Calculated properties

LDA predicts that the Ag2 Cd1 Ge1 Se3 Te1(010) surface (#8) (8.4-Å-thick slab) (remark: doubtful: it includes the strain energy of another functional's geometry) has a surface energy σ of 0.48 J m-2.

PBEsol predicts that Hf2 Mg1 N5 Zr2 (#8) has a cell volume per atom of 11.3 Å³ per atom.

HSE06 gives the Au1 Cd1 Rb1 S2(001) surface (#54) (3.5-Å-thick slab) an EA of 2.86 eV.

r²SCAN predicts that a gallium substitutional on silicon (site 1 of 3) in C8 Nb2 Si3 W3 (#156) (8.33% Ga substitution) has an average DOS within approximately ±0.4 eV of the Fermi level of 0.416 states/eV per atom.

r²SCAN predicts that a nickel substitutional on ruthenium in Mg1 Ru2 Sc3 (#123) (1 out of 8) has an energy of substitution of 0.33 eV.

HSE06+D3(BJ) gives a neutral Na vacancy in NaH3O2 (Pbca) (48-atom cell) (remark: doubtful: differences from other cells or methods may come from unequal k-meshes, smearings or other settings) a highest spin moment of any atom of 0.196 Bohr magnetons.

PBEsol gives neutral antisite scandium on the potassium sublattice in K2 O6 Ru1 Sc1 (#225) (supercell of 40 atoms) an average DOS within approximately ±0.4 eV of the Fermi level of 0.443 states/eV per atom.

PBEsol gives Al3 Cd2 In1 O8 (#166) an electron effective mass of 0.26 m_e.

mTASK gives neutral antisite zirconium on the aluminum sublattice (site 1 of 8) in Al12 Nb1 Zr3 (#99) (supercell of 64 atoms) an average DOS within approximately ±0.4 eV of the Fermi level of 0.270 states/eV per atom.

r²SCAN predicts that the I5 In4 Tl1(100) surface (#71) (9.6-Å-thick slab) has an EA of 2.74 eV.

BEEF-vdW predicts that the Cu1 O8 P2 Zn2(001) surface (#2) (6.1-Å-thick slab) (remark: doubtful: it includes the strain energy of another functional's geometry) has a surface energy σ of 0.30 J m-2.

PBEsol predicts that the Co2 Cu1 Ni3(0001) surface (#164) (18.2-Å-thick slab) has a workfunction of 5.06 eV.

HSE06 predicts that the Ni3 Rh2(10-11) surface (#166) (6.7-Å-thick slab) (remark: doubtful: it includes the strain energy of another functional's geometry) has a surface energy σ of 2.08 J m-2.

r²SCAN predicts that Po3 S1 Sr4 (#221) has a shear sound speed (polycrystalline) of 1.986 km s⁻¹ and a Debye temperature from elastic wave velocities of 195.9 K.

PBEsol predicts that a (11-20) film of Al1 Au1 Ti1 (ca. 9 Å thick, outermost aluminum exchanged for cadmium) has an average DOS within approximately ±0.2 eV of the Fermi level of 1.088 states/eV per atom.

HSE06 gives the neutral barium vacancy (7-fold site) in Ba2 Cd1 Sb2 (#36) (supercell of 30 atoms) a theoretical largest gap near EF of 0.969 eV and a theoretical ε(lowest unoccupied) − ε(highest occupied) of 0.000 eV.

PBEsol predicts that the neutral titanium vacancy (site 3 of 4) in N6 Ti4 V1 Zr1 (#1) (pure-element reservoirs, 36-atom supercell) has an energy of formation of 3.38 eV.

PBEsol predicts that Hg2 Si1 Te4 (#121) has an electron effective mass of 0.09 m_e.

WC gives the Pb1 Sn2 Te3(100) surface (#71) (11.2-Å-thick slab) (remark: doubtful) a workfunction of 4.19 eV.

HSE06 gives a (010) film of O1 Zr2 (ca. 8 Å thick, outermost zirconium exchanged for titanium) an average DOS within approximately ±0.2 eV of the Fermi level of 0.243 states/eV per atom, a spin polarization near the Fermi level of 6.86 % and a highest spin moment of any atom of 1.002 Bohr magnetons.

vdW-DF-cx gives V4AuC2S (P-6m2) an average DOS within approximately ±0.4 eV of the Fermi level of 0.655 states/eV per atom.

optB86b-vdW predicts that Bi1 In2 Pd8 (#65) has an average DOS within approximately ±0.4 eV of the Fermi level of 0.477 states/eV per atom.

HISS gives a neutral Hf vacancy (next to 3 S, 2 Se and 1 Te) in Hf3S2SeTe3 (Cm) (27-atom cell) (remark: doubtful: the cell, or its vacuum, may be too small for this result) an average DOS within approximately ±0.4 eV of the Fermi level of 0.003 states/eV per atom.

r²SCAN predicts that the (001) surface of Pt2Cu (Cmcm) (7.7 Å film) has an average DOS within approximately ±0.2 eV of the Fermi level of 0.898 states/eV per atom.